Relaxed structures from a DFT study of the step O-H* + O-Hf(OMe)3* → (O)2Hf(OMe)2* + MeOH (earlier: Hf(OMe)4 monomer binds at O-H and loses OMe as MeOH) on amorphous SiO2 with 4.1 OH per nm²

They can include metastable forms, forms that only their symmetry keeps from distorting, and reference structures, such as a clean host or a free molecule. Many lattices were held, and may come from another functional. Learned potentials proposed many of the starting structures, and made any amorphous part.

A slab (3 C, 20 H, 1 Hf, 63 O and 29 Si atoms), relaxed in r2SCAN+rVV10 with the first 34 atoms held:
116
Lattice="12.0481 0 0 -0.1842 12.0409 0 0 0 24" pbc="T T F"
H 6.495 8.504 4.75
H 5.891 4.253 4.939
H 1.397 2.37 4.971
H 11.44 11.547 4.986
O 0.269 11.591 5.368
O 0.771 2.226 5.683
O 8.161 3.645 5.842
H 10.633 4.226 5.962
Si 6.606 3.958 6.186
Si 6.571 8.685 6.199
Si 0.771 0.764 6.404
O 7.192 10.182 6.493
H 2.94 4.14 6.634
Si 9.444 3.98 6.777
O 7.549 7.546 6.842
O 5.076 8.57 6.836
O 5.941 2.668 6.897
O 2.237 0.405 6.96
O 6.488 5.182 7.231
O 9.145 0.083 7.454
O 11.695 0.874 7.534
O 9.067 5.368 7.56
O 3.884 10.753 7.625
O 9.703 2.679 7.701
Si 7.654 6.183 7.718
Si 7.948 10.878 7.75
Si 3.326 0.06 8.097
Si 10.2 1.178 8.051
Si 4.285 9.267 8.062
O 8.806 9.659 8.397
O 2.968 8.441 8.585
O 6.863 11.426 8.851
O 5.329 9.28 9.312
O 2.308 11.819 9.435
Si 3.018 4.297 8.077
O 3.027 5.894 8.196
O 4.471 1.164 8.411
Si 5.362 2.517 8.414
O 4.383 3.748 8.742
O 1.809 3.599 8.905
O 7.327 6.408 9.292
Si 2.859 7.016 9.313
O 6.534 2.633 9.54
O 10.358 1.091 9.651
O 1.41 6.772 10.006
Si 9.188 9.472 9.972
O 11.733 3.276 10.298
O 4.133 7.029 10.329
O 10.674 9.991 10.272
Si 1.3 3.305 10.417
O 9.053 3.193 10.499
O 8.999 7.956 10.466
Si 7.109 11.5 10.456
Si 7.623 2.443 10.724
Si 10.454 2.362 10.659
Si 7.655 7.076 10.725
Si 4.963 8.401 10.661
O 7.979 0.872 10.759
Si 2.007 0.275 10.892
O 8.168 10.362 10.858
O 1.95 1.91 10.969
O 0.333 11.773 11.114
O 6.409 8.002 11.234
O 1.692 4.564 11.401
Si 1.179 6.115 11.473
O 5.864 11.375 11.486
O 3.982 9.262 11.609
Si 11.434 10.564 11.577
O 7.922 6.062 11.951
O 2.754 11.613 12.023
O 11.703 6.145 12.051
O 0.234 9.298 12.124
O 10.706 1.833 12.153
O 7.138 2.77 12.236
O 1.971 7.156 12.45
Si 3.369 10.273 12.714
O 10.411 11.221 12.669
Si 1.179 8.428 13.12
Si 5.937 11.338 13.14
Si 10.331 0.695 13.246
H 8.031 10.586 13.395
O 8.739 0.889 13.513
Si 8.194 6.523 13.511
Si 11.167 6.596 13.534
O 9.695 7.202 13.491
Si 7.431 1.854 13.566
O 2.294 9.471 13.639
O 7.128 10.345 13.637
O 6.217 0.797 13.719
O 4.564 10.717 13.692
H 7.089 8.504 13.822
O 7.117 7.568 14.078
O 0.16 7.692 14.161
O 11.064 5.225 14.457
O 8.238 5.251 14.482
O 11.194 0.89 14.579
H 7.411 3.8 14.557
H 11.831 4.658 14.598
O 7.529 2.857 14.825
H 11.018 1.725 15.082
Hf 9.378 4.6 16.038
O 10.695 3.067 16.073
O 10.117 6.126 16.941
H -0.022 2.009 17.251
C 11.025 2.446 17.315
H 6.581 2.75 17.395
O 8.151 4.071 17.391
H 10.31 1.65 17.549
H 9.548 7.915 17.779
H 11.02 3.171 18.138
C 7.101 3.441 18.066
C 9.935 6.935 18.075
H 6.385 4.185 18.431
H 10.894 7.081 18.583
H 9.229 6.475 18.778
H 7.486 2.88 18.924

A slab (3 C, 20 H, 1 Hf, 63 O and 29 Si atoms), relaxed in rev-vdW-DF2 with the first 34 atoms held:
116
Lattice="12.0481 0 0 -0.1842 12.0409 0 0 0 24" pbc="T T F"
H 6.495 8.504 4.75
H 5.891 4.253 4.939
H 1.397 2.37 4.971
H 11.44 11.547 4.986
O 0.269 11.591 5.368
O 0.771 2.226 5.683
O 8.161 3.645 5.842
H 10.633 4.226 5.962
Si 6.606 3.958 6.186
Si 6.571 8.685 6.199
Si 0.771 0.764 6.404
O 7.192 10.182 6.493
H 2.94 4.14 6.634
Si 9.444 3.98 6.777
O 7.549 7.546 6.842
O 5.076 8.57 6.836
O 5.941 2.668 6.897
O 2.237 0.405 6.96
O 6.488 5.182 7.231
O 9.145 0.083 7.454
O 11.695 0.874 7.534
O 9.067 5.368 7.56
O 3.884 10.753 7.625
O 9.703 2.679 7.701
Si 7.654 6.183 7.718
Si 7.948 10.878 7.75
Si 3.326 0.06 8.097
Si 10.2 1.178 8.051
Si 4.285 9.267 8.062
O 8.806 9.659 8.397
O 2.968 8.441 8.585
O 6.863 11.426 8.851
O 5.329 9.28 9.312
O 2.308 11.819 9.435
Si 3 4.292 8.079
O 2.96 5.9 8.184
O 4.477 1.167 8.432
Si 5.363 2.532 8.429
O 4.385 3.778 8.764
O 1.793 3.561 8.902
O 7.32 6.391 9.309
Si 2.836 7.016 9.328
O 6.539 2.656 9.561
O 10.355 1.089 9.667
O 1.381 6.804 10.047
Si 9.201 9.46 9.98
O 11.731 3.295 10.323
O 4.136 6.997 10.332
O 10.694 9.992 10.282
Si 1.308 3.301 10.44
O 9.049 3.218 10.54
O 9.026 7.93 10.481
Si 7.106 11.494 10.471
Si 10.452 2.365 10.689
Si 4.961 8.388 10.671
O 7.976 0.875 10.802
Si 7.612 2.458 10.768
Si 7.663 7.056 10.753
Si 2.029 0.269 10.916
O 8.173 10.349 10.881
O 1.977 1.913 11.01
O 0.344 11.772 11.16
O 6.415 8.002 11.261
O 1.718 4.567 11.424
Si 1.174 6.117 11.518
O 5.856 11.353 11.514
O 3.956 9.234 11.626
Si 11.435 10.556 11.618
O 7.918 6.043 12
O 11.688 6.131 12.104
O 2.79 11.617 12.057
O 10.723 1.839 12.194
O 0.223 9.271 12.171
O 7.109 2.79 12.285
O 1.981 7.139 12.519
O 10.401 11.214 12.721
Si 3.379 10.256 12.757
Si 1.176 8.418 13.19
Si 5.958 11.315 13.18
Si 10.336 0.705 13.303
H 8.081 10.567 13.408
O 8.735 0.909 13.575
Si 7.407 1.867 13.628
Si 8.167 6.519 13.576
Si 11.154 6.585 13.602
O 9.677 7.213 13.566
O 2.289 9.479 13.708
O 7.173 10.329 13.678
O 4.592 10.66 13.748
O 6.197 0.785 13.769
H 7.079 8.521 13.894
O 7.071 7.566 14.134
O 0.156 7.68 14.248
O 11.046 5.197 14.524
O 11.209 0.901 14.644
H 7.394 3.826 14.636
O 8.219 5.247 14.568
H 11.822 4.621 14.653
O 7.469 2.864 14.906
H 11.012 1.732 15.171
Hf 9.37 4.608 16.141
O 10.691 3.062 16.191
O 10.12 6.142 17.032
H 0.043 2.037 17.339
C 11.082 2.472 17.437
H 6.554 2.755 17.492
O 8.131 4.086 17.497
H 10.38 1.669 17.724
H 9.575 7.974 17.821
C 9.958 6.991 18.147
H 11.108 3.222 18.249
C 7.066 3.464 18.167
H 6.337 4.219 18.51
H 10.931 7.146 18.645
H 9.248 6.558 18.876
H 7.439 2.913 19.048

A slab (3 C, 20 H, 1 Hf, 63 O and 29 Si atoms), relaxed in PBEsol with the first 34 atoms held:
116
Lattice="12.0481 0 0 -0.1842 12.0409 0 0 0 24" pbc="T T F"
H 6.495 8.504 4.75
H 5.891 4.253 4.939
H 1.397 2.37 4.971
H 11.44 11.547 4.986
O 0.269 11.591 5.368
O 0.771 2.226 5.683
O 8.161 3.645 5.842
H 10.633 4.226 5.962
Si 6.606 3.958 6.186
Si 6.571 8.685 6.199
Si 0.771 0.764 6.404
O 7.192 10.182 6.493
H 2.94 4.14 6.634
Si 9.444 3.98 6.777
O 7.549 7.546 6.842
O 5.076 8.57 6.836
O 5.941 2.668 6.897
O 2.237 0.405 6.96
O 6.488 5.182 7.231
O 9.145 0.083 7.454
O 11.695 0.874 7.534
O 9.067 5.368 7.56
O 3.884 10.753 7.625
O 9.703 2.679 7.701
Si 7.654 6.183 7.718
Si 7.948 10.878 7.75
Si 3.326 0.06 8.097
Si 10.2 1.178 8.051
Si 4.285 9.267 8.062
O 8.806 9.659 8.397
O 2.968 8.441 8.585
O 6.863 11.426 8.851
O 5.329 9.28 9.312
O 2.308 11.819 9.435
Si 3.004 4.294 8.089
O 2.979 5.901 8.195
O 4.474 1.167 8.414
Si 5.36 2.529 8.421
O 4.386 3.771 8.764
O 1.795 3.577 8.914
O 7.33 6.389 9.307
Si 2.841 7.019 9.334
O 6.535 2.641 9.551
O 10.373 1.088 9.66
O 1.389 6.793 10.048
Si 9.189 9.466 9.981
O 11.733 3.295 10.336
O 4.127 7.013 10.347
O 10.681 9.988 10.294
Si 1.307 3.304 10.446
O 9.056 3.212 10.514
O 9.022 7.935 10.468
Si 7.11 11.495 10.471
Si 7.628 2.441 10.735
Si 10.455 2.36 10.68
Si 7.665 7.066 10.746
Si 4.961 8.396 10.668
O 8.007 0.868 10.761
Si 2.017 0.27 10.906
O 8.157 10.339 10.883
O 1.965 1.91 11.005
O 0.338 11.765 11.136
O 6.412 7.997 11.249
O 1.725 4.562 11.431
Si 1.192 6.113 11.522
O 5.869 11.402 11.529
O 3.991 9.257 11.638
Si 11.441 10.55 11.616
O 7.93 6.072 12.002
O 2.772 11.619 12.045
O 11.714 6.12 12.121
O 10.704 1.834 12.185
O 7.125 2.768 12.249
O 0.238 9.271 12.162
O 2.003 7.143 12.508
Si 3.38 10.274 12.748
O 10.438 11.208 12.735
Si 1.193 8.417 13.174
Si 5.941 11.368 13.192
Si 10.343 0.695 13.292
O 8.726 0.838 13.529
Si 7.45 1.864 13.589
Si 8.19 6.575 13.565
Si 11.176 6.592 13.606
O 9.709 7.233 13.551
H 8.041 10.732 13.593
O 2.305 9.477 13.694
O 7.138 10.375 13.713
O 4.566 10.729 13.747
O 6.206 0.834 13.796
H 7.142 8.612 13.87
O 7.125 7.652 14.108
O 0.183 7.684 14.243
H 7.522 3.879 14.51
O 11.027 5.231 14.55
O 11.172 0.927 14.646
O 8.2 5.306 14.565
H 11.776 4.626 14.704
O 7.636 2.916 14.811
H 10.957 1.772 15.168
O 10.697 3.058 16.12
Hf 9.328 4.56 16.105
O 10.078 6.022 17.089
H 0.137 2.097 17.207
C 11.199 2.574 17.363
H 6.48 2.724 17.404
O 8.095 4.003 17.44
H 10.515 1.822 17.799
H 9.64 7.817 18.005
C 7.008 3.417 18.087
H 11.328 3.395 18.094
C 9.96 6.788 18.254
H 6.293 4.192 18.423
H 10.935 6.85 18.772
H 9.218 6.348 18.949
H 7.344 2.849 18.975

A slab (2 C, 16 H, 1 Hf, 62 O and 29 Si atoms), relaxed in r2SCAN+rVV10 with the first 34 atoms held:
110
Lattice="12.0481 0 0 -0.1842 12.0409 0 0 0 24" pbc="T T F"
H 6.495 8.504 4.75
H 5.891 4.253 4.939
H 1.397 2.37 4.971
H 11.44 11.547 4.986
O 0.269 11.59 5.368
O 0.771 2.226 5.683
O 8.161 3.645 5.842
H 10.634 4.226 5.962
Si 6.606 3.958 6.186
Si 6.571 8.685 6.199
Si 0.771 0.764 6.404
O 7.192 10.182 6.494
H 2.94 4.14 6.634
Si 9.444 3.98 6.777
O 7.549 7.546 6.842
O 5.076 8.57 6.836
O 5.941 2.668 6.898
O 2.237 0.405 6.96
O 6.488 5.182 7.231
O 9.145 0.083 7.454
O 11.695 0.874 7.534
O 9.067 5.368 7.56
O 3.884 10.753 7.625
O 9.703 2.679 7.701
Si 7.654 6.183 7.718
Si 7.948 10.878 7.75
Si 3.326 0.06 8.096
Si 10.2 1.178 8.051
Si 4.285 9.267 8.062
O 8.806 9.659 8.397
O 2.968 8.441 8.585
O 6.863 11.426 8.851
O 5.329 9.28 9.312
O 2.308 11.819 9.435
Si 2.999 4.295 8.087
O 2.982 5.89 8.239
O 4.475 1.168 8.419
Si 5.369 2.526 8.43
O 4.372 3.751 8.738
O 1.793 3.59 8.922
O 7.306 6.426 9.278
Si 2.848 7.029 9.346
O 10.382 1.086 9.648
O 6.518 2.679 9.593
Si 9.221 9.469 9.952
O 1.421 6.797 10.094
O 10.744 9.918 10.17
O 4.135 7.046 10.348
Si 1.301 3.298 10.441
O 11.734 3.258 10.374
O 9.011 7.957 10.442
Si 7.144 11.503 10.458
O 9.078 3.182 10.564
O 8.006 0.888 10.663
Si 10.463 2.317 10.702
Si 7.655 7.101 10.696
Si 4.971 8.417 10.668
Si 7.632 2.443 10.763
O 8.233 10.385 10.848
Si 2.02 0.278 10.89
O 1.96 1.907 10.985
O 0.355 11.745 11.081
O 6.425 8.035 11.227
O 1.701 4.551 11.43
Si 1.198 6.098 11.547
Si 11.526 10.463 11.47
O 5.938 11.403 11.543
O 4.003 9.286 11.622
O 7.923 6.073 11.899
O 0.389 9.217 11.961
O 2.77 11.635 12.025
O 10.726 1.709 12.175
O 11.726 6.12 12.159
O 7.216 2.67 12.319
O 2.007 7.097 12.556
O 10.488 11.017 12.585
Si 3.39 10.304 12.721
Si 1.234 8.435 13.106
Si 10.345 0.466 13.162
Si 5.974 11.336 13.201
O 8.731 0.569 13.289
Si 8.19 6.556 13.445
O 9.664 7.314 13.415
H 8.006 10.516 13.512
Si 7.598 1.714 13.608
Si 11.13 6.72 13.564
O 2.313 9.498 13.644
O 7.094 10.257 13.691
O 4.564 10.759 13.71
O 6.299 0.769 13.851
H 7.042 8.484 13.856
O 7.078 7.531 14.054
O 0.13 7.828 14.147
O 8.33 5.262 14.349
O 11.125 0.576 14.555
O 11.02 5.468 14.675
O 8.111 2.544 14.868
H 0.87 3.294 14.868
H 11.872 5.087 14.928
H 11.015 1.429 15.041
Hf 9.309 3.997 15.463
O 11.022 2.967 15.655
C 0.363 3.112 15.829
H 0.794 2.195 16.242
H 0.595 3.926 16.53
O 8.871 4.509 17.238
H 7.42 5.908 17.688
C 8.016 5.126 18.169
H 7.343 4.384 18.607
H 8.612 5.574 18.969

A slab (2 C, 16 H, 1 Hf, 62 O and 29 Si atoms), relaxed in rev-vdW-DF2 with the first 34 atoms held:
110
Lattice="12.0481 0 0 -0.1842 12.0409 0 0 0 24" pbc="T T F"
H 6.495 8.504 4.75
H 5.891 4.253 4.939
H 1.397 2.37 4.971
H 11.44 11.547 4.986
O 0.269 11.59 5.368
O 0.771 2.226 5.683
O 8.161 3.645 5.842
H 10.634 4.226 5.962
Si 6.606 3.958 6.186
Si 6.571 8.685 6.199
Si 0.771 0.764 6.404
O 7.192 10.182 6.494
H 2.94 4.14 6.634
Si 9.444 3.98 6.777
O 7.549 7.546 6.842
O 5.076 8.57 6.836
O 5.941 2.668 6.898
O 2.237 0.405 6.96
O 6.488 5.182 7.231
O 9.145 0.083 7.454
O 11.695 0.874 7.534
O 9.067 5.368 7.56
O 3.884 10.753 7.625
O 9.703 2.679 7.701
Si 7.654 6.183 7.718
Si 7.948 10.878 7.75
Si 3.326 0.06 8.096
Si 10.2 1.178 8.051
Si 4.285 9.267 8.062
O 8.806 9.659 8.397
O 2.968 8.441 8.585
O 6.863 11.426 8.851
O 5.329 9.28 9.312
O 2.308 11.819 9.435
Si 2.981 4.293 8.088
O 2.915 5.898 8.23
O 4.48 1.172 8.44
Si 5.371 2.542 8.447
O 4.373 3.782 8.757
O 1.778 3.559 8.922
O 7.294 6.412 9.292
Si 2.827 7.03 9.365
O 6.515 2.707 9.625
O 10.38 1.082 9.663
Si 9.236 9.457 9.958
O 1.398 6.826 10.143
O 10.77 9.917 10.169
O 11.733 3.276 10.4
O 4.141 7.017 10.353
Si 1.309 3.297 10.466
O 9.04 7.93 10.454
Si 7.142 11.495 10.475
O 9.076 3.206 10.6
O 8 0.892 10.704
Si 10.462 2.319 10.73
Si 7.663 7.084 10.718
Si 4.97 8.406 10.679
Si 7.623 2.459 10.811
Si 2.046 0.275 10.913
O 8.244 10.373 10.869
O 1.991 1.912 11.026
O 0.369 11.748 11.122
O 6.435 8.04 11.254
O 1.725 4.554 11.459
Si 11.536 10.451 11.498
Si 1.193 6.099 11.6
O 3.978 9.26 11.642
O 5.935 11.375 11.577
O 7.915 6.048 11.935
O 0.397 9.189 11.986
O 2.812 11.646 12.059
O 10.743 1.713 12.214
O 11.71 6.106 12.222
O 7.209 2.691 12.38
O 2.017 7.079 12.635
O 10.486 10.995 12.625
Si 3.402 10.293 12.763
Si 10.364 0.462 13.21
Si 1.234 8.432 13.17
Si 5.998 11.312 13.248
O 8.737 0.567 13.343
Si 8.16 6.54 13.498
O 9.636 7.326 13.477
Si 11.112 6.724 13.634
H 8.054 10.496 13.566
Si 7.595 1.717 13.673
O 2.307 9.514 13.711
O 7.133 10.233 13.75
O 4.59 10.709 13.77
O 6.288 0.759 13.905
H 7.017 8.475 13.925
O 7.023 7.505 14.109
O 0.117 7.842 14.225
O 8.322 5.236 14.405
O 11.159 0.567 14.608
O 11.01 5.477 14.773
O 8.1 2.531 14.961
H 0.909 3.34 15.034
H 11.88 5.126 15.047
H 11.05 1.43 15.103
Hf 9.305 3.99 15.551
O 11.03 2.95 15.749
C 0.363 3.14 15.981
H 0.811 2.229 16.415
H 0.543 3.966 16.697
O 8.86 4.519 17.329
H 7.366 5.899 17.754
C 7.971 5.12 18.248
H 7.298 4.357 18.674
H 8.547 5.579 19.069

A slab (2 C, 16 H, 1 Hf, 62 O and 29 Si atoms), relaxed in PBEsol with the first 34 atoms held:
110
Lattice="12.0481 0 0 -0.1842 12.0409 0 0 0 24" pbc="T T F"
H 6.495 8.504 4.75
H 5.891 4.253 4.939
H 1.397 2.37 4.971
H 11.44 11.547 4.986
O 0.269 11.59 5.368
O 0.771 2.226 5.683
O 8.161 3.645 5.842
H 10.634 4.226 5.962
Si 6.606 3.958 6.186
Si 6.571 8.685 6.199
Si 0.771 0.764 6.404
O 7.192 10.182 6.494
H 2.94 4.14 6.634
Si 9.444 3.98 6.777
O 7.549 7.546 6.842
O 5.076 8.57 6.836
O 5.941 2.668 6.898
O 2.237 0.405 6.96
O 6.488 5.182 7.231
O 9.145 0.083 7.454
O 11.695 0.874 7.534
O 9.067 5.368 7.56
O 3.884 10.753 7.625
O 9.703 2.679 7.701
Si 7.654 6.183 7.718
Si 7.948 10.878 7.75
Si 3.326 0.06 8.096
Si 10.2 1.178 8.051
Si 4.285 9.267 8.062
O 8.806 9.659 8.397
O 2.968 8.441 8.585
O 6.863 11.426 8.851
O 5.329 9.28 9.312
O 2.308 11.819 9.435
Si 2.989 4.291 8.096
O 2.936 5.896 8.231
O 4.477 1.172 8.42
Si 5.369 2.536 8.439
O 4.38 3.775 8.758
O 1.786 3.565 8.93
O 7.308 6.403 9.293
Si 2.833 7.028 9.361
O 6.512 2.676 9.614
O 10.385 1.081 9.657
Si 9.221 9.463 9.962
O 1.401 6.812 10.126
O 10.747 9.921 10.207
O 11.733 3.273 10.395
O 4.133 7.023 10.358
O 9.031 7.935 10.442
Si 1.307 3.293 10.465
Si 7.138 11.492 10.472
O 9.072 3.2 10.564
O 8.015 0.879 10.705
Si 10.457 2.321 10.712
Si 7.663 7.089 10.715
Si 4.966 8.406 10.672
Si 7.631 2.442 10.787
Si 2.03 0.269 10.907
O 8.221 10.363 10.873
O 1.973 1.903 11.021
O 0.357 11.738 11.112
O 6.426 8.029 11.24
O 1.731 4.548 11.452
Si 11.516 10.462 11.528
Si 1.21 6.095 11.586
O 3.997 9.266 11.646
O 5.923 11.394 11.564
O 7.932 6.081 11.949
O 0.361 9.198 12.033
O 2.786 11.63 12.049
O 10.715 1.731 12.2
O 11.738 6.087 12.221
O 7.218 2.697 12.348
O 2.034 7.09 12.599
O 10.491 11.035 12.658
Si 3.395 10.29 12.753
Si 10.36 0.503 13.223
Si 1.238 8.418 13.167
Si 5.972 11.348 13.23
O 8.731 0.58 13.371
Si 8.188 6.61 13.496
O 9.689 7.33 13.47
Si 7.584 1.737 13.647
Si 11.145 6.694 13.634
H 8.024 10.665 13.65
O 2.319 9.495 13.702
O 7.121 10.3 13.753
O 4.57 10.745 13.758
O 6.269 0.796 13.878
H 7.102 8.606 13.885
O 7.093 7.631 14.074
O 0.161 7.789 14.24
O 8.284 5.326 14.441
O 11.151 0.661 14.61
O 10.987 5.432 14.743
O 8.065 2.585 14.921
H 11.824 4.977 14.974
H 11.028 1.543 15.09
H 0.877 3.587 15.432
Hf 9.24 4.038 15.545
O 10.949 2.973 15.778
C 0.212 3.184 16.235
H 0.676 2.228 16.542
H 0.24 3.872 17.102
O 8.795 4.52 17.321
H 7.361 5.851 17.998
C 8.017 5.039 18.363
H 7.386 4.246 18.803
H 8.672 5.444 19.156
